Simulation summary

PBEsol predicts that Sr2IrGe (space group Amm2) has a bulk modulus of 46 GPa.
PBEsol predicts that NbFeIrAl (space group F-43m) has a bulk modulus of 234 GPa.